{"compound": "D03 Fe₃Ge", "system": "Ag_Fe defect (next to 4 Fe and 4 Ge), 4.17% Ag-doped", "method": "PBEsol+DMFT", "largest lasting moment of a d shell in the paramagnet [μB]": 2.358, "largest instantaneous moment of a d shell [μB]": 2.612}
{"compound": "L12 PtNi₃", "system": "Ca_Pt defect, sublattice concentration 1/8", "method": "PBEsol+DMFT", "largest lasting moment of a d shell in the paramagnet [μB]": 0.318, "largest instantaneous moment of a d shell [μB]": 1.049}
{"compound": "CaFeC", "system": "(100) film, about 12 Å thick (on the ordered crystal's own axes), with Cd for the outermost Ca", "method": "PBEsol+DMFT", "largest lasting moment of a d shell in the paramagnet [μB]": 0.308, "largest instantaneous moment of a d shell [μB]": 1.770, "mass enhancement of the quasiparticles": 1.252}
{"compound": "Tl₂RuCl₂Br₄", "space_group": "#12", "method": "PBEsol+DMFT", "largest lasting moment of a d shell in the paramagnet [μB]": 1.704, "largest instantaneous moment of a d shell [μB]": 2.109}
{"compound": "MnBiS₂Cl", "space_group": "#62", "system": "neutral S_Bi defect, 40-atom supercell", "method": "PBEsol+DMFT", "remark": "not the ground state", "largest lasting moment of a d shell in the paramagnet [μB]": 4.826, "largest instantaneous moment of a d shell [μB]": 4.844}
{"compound": "Cr₂Hf₂C₃", "space_group": "#160", "system": "neutral V_Hf defect (3-fold site), 28-atom supercell", "method": "PBEsol+DMFT", "largest lasting moment of a d shell in the paramagnet [μB]": 0.836, "largest instantaneous moment of a d shell [μB]": 2.088}
{"compound": "NaCoF₃(001)", "space_group": "#62", "system": "10.7 Å thick", "method": "PBEsol+DMFT", "remark": "not the ground state", "largest lasting moment of a d shell in the paramagnet [μB]": 2.935, "largest instantaneous moment of a d shell [μB]": 2.946}
{"compound": "Cu3P2O8", "space_group": "R3", "system": "Sb substituting for P (site 2 of 2), 1 in 4", "method": "PBEsol+DMFT", "remark": "not the ground state", "largest lasting moment of a d shell in the paramagnet [μB]": 0.894, "largest instantaneous moment of a d shell [μB]": 0.955}
{"compound": "VZn7", "space_group": "Fm-3m", "system": "neutral Zn-on-V antisite, 32-atom cell", "method": "PBEsol+DMFT", "largest lasting moment of a d shell in the paramagnet [μB]": 1.860, "largest instantaneous moment of a d shell [μB]": 2.674}
{"compound": "triclinic niobium trisulfide", "method": "PBEsol+DMFT", "largest lasting moment of a d shell in the paramagnet [μB]": 0.061, "largest instantaneous moment of a d shell [μB]": 1.626}
{"compound": "Mn₂FeB₂", "space_group": "#127", "method": "PBEsol+DMFT", "largest lasting moment of a d shell in the paramagnet [μB]": 1.251, "largest instantaneous moment of a d shell [μB]": 2.264}
{"compound": "ScInCrF6", "space_group": "C2", "method": "PBEsol+DMFT", "largest lasting moment of a d shell in the paramagnet [μB]": 3.930, "largest instantaneous moment of a d shell [μB]": 3.957}
{"compound": "Co3NiAl3", "space_group": "R3m", "method": "PBEsol+DMFT", "largest lasting moment of a d shell in the paramagnet [μB]": 0.689, "largest instantaneous moment of a d shell [μB]": 1.536, "mass enhancement of the quasiparticles": 1.982}
{"compound": "Fe11Si5", "space_group": "Pm-3m", "method": "PBEsol+DMFT", "largest lasting moment of a d shell in the paramagnet [μB]": 2.371, "largest instantaneous moment of a d shell [μB]": 2.627}
{"compound": "SrNiCu₂", "space_group": "#166", "method": "PBEsol+DMFT", "largest lasting moment of a d shell in the paramagnet [μB]": 0.105, "largest instantaneous moment of a d shell [μB]": 0.928, "mass enhancement of the quasiparticles": 1.269}
{"compound": "HfTaMn₂", "space_group": "#123", "system": "Sc_Hf defect, sublattice concentration 1/8", "method": "PBEsol+DMFT", "largest lasting moment of a d shell in the paramagnet [μB]": 0.320, "largest instantaneous moment of a d shell [μB]": 1.869}
{"compound": "tungsten trioxide (WO₃)", "space_group": "#129", "system": "Fe_W defect, 12.5% Fe-doped", "method": "PBEsol+DMFT", "largest lasting moment of a d shell in the paramagnet [μB]": 2.462, "largest instantaneous moment of a d shell [μB]": 2.794}
{"compound": "Mn3Si", "space_group": "Pmmn", "method": "PBEsol+DMFT", "largest lasting moment of a d shell in the paramagnet [μB]": 1.087, "largest instantaneous moment of a d shell [μB]": 2.231, "mass enhancement of the quasiparticles": 2.186}
{"compound": "CrAg₈(001)", "space_group": "#139", "system": "4.1 Å thick", "method": "PBEsol+DMFT", "largest lasting moment of a d shell in the paramagnet [μB]": 4.777, "largest instantaneous moment of a d shell [μB]": 4.802}
{"compound": "PtPdS₄", "space_group": "#12", "method": "PBEsol+DMFT", "largest lasting moment of a d shell in the paramagnet [μB]": 0.000, "largest instantaneous moment of a d shell [μB]": 1.010}
{"compound": "VW₃", "space_group": "#71", "method": "PBEsol+DMFT", "largest lasting moment of a d shell in the paramagnet [μB]": 0.103, "largest instantaneous moment of a d shell [μB]": 1.785, "mass enhancement of the quasiparticles": 1.067}
{"compound": "Ta2Nb2CrN5", "space_group": "I4mm", "system": "(110) surface, 6.5 Å film", "method": "PBEsol+DMFT", "remark": "not the ground state", "largest lasting moment of a d shell in the paramagnet [μB]": 3.636, "largest instantaneous moment of a d shell [μB]": 3.777}
{"compound": "D019 Ni₃In", "method": "PBEsol+DMFT", "largest lasting moment of a d shell in the paramagnet [μB]": 0.180, "largest instantaneous moment of a d shell [μB]": 1.003}
{"compound": "gupeiite (triiron silicide)", "system": "Ru_Si defect, sublattice concentration 1/8", "method": "PBEsol+DMFT", "largest lasting moment of a d shell in the paramagnet [μB]": 2.291, "largest instantaneous moment of a d shell [μB]": 2.584}
{"compound": "Mn₂FeC₆N₆", "space_group": "#162", "method": "PBEsol+DMFT", "largest lasting moment of a d shell in the paramagnet [μB]": 4.717, "largest instantaneous moment of a d shell [μB]": 4.748}
{"compound": "CrV2S4", "space_group": "P-1", "system": "Zr substituting for V, 1 in 8", "method": "PBEsol+DMFT", "largest lasting moment of a d shell in the paramagnet [μB]": 2.871, "largest instantaneous moment of a d shell [μB]": 3.190}
{"compound": "MnGaB(110)", "space_group": "#65", "system": "11.1 Å thick", "method": "PBEsol+DMFT", "largest lasting moment of a d shell in the paramagnet [μB]": 2.454, "largest instantaneous moment of a d shell [μB]": 2.901}
{"compound": "TiFe₃Al₂(101)", "space_group": "#123", "system": "10.9 Å thick", "method": "PBEsol+DMFT", "largest lasting moment of a d shell in the paramagnet [μB]": 1.991, "largest instantaneous moment of a d shell [μB]": 2.416, "mass enhancement of the quasiparticles": 2.812}
{"compound": "inverse Heusler Mn₂CoGa(110)", "system": "4.0 Å thick", "method": "PBEsol+DMFT", "largest lasting moment of a d shell in the paramagnet [μB]": 3.833, "largest instantaneous moment of a d shell [μB]": 3.931}
{"compound": "W3VS7Te", "space_group": "P3m1", "system": "Ga substituting for W (site 1 of 3), 1 in 12", "method": "PBEsol+DMFT", "largest lasting moment of a d shell in the paramagnet [μB]": 0.741, "largest instantaneous moment of a d shell [μB]": 1.952}
{"compound": "Mo₂GaC MAX phase", "space_group": "#194", "system": "Sn_Mo defect, sublattice concentration 1/16", "method": "PBEsol+DMFT", "largest lasting moment of a d shell in the paramagnet [μB]": 0.135, "largest instantaneous moment of a d shell [μB]": 1.756}
{"compound": "WMn₂Ga", "space_group": "#225", "system": "neutral Mn_Ga defect, 32-atom supercell", "method": "PBEsol+DMFT", "largest lasting moment of a d shell in the paramagnet [μB]": 1.782, "largest instantaneous moment of a d shell [μB]": 2.572}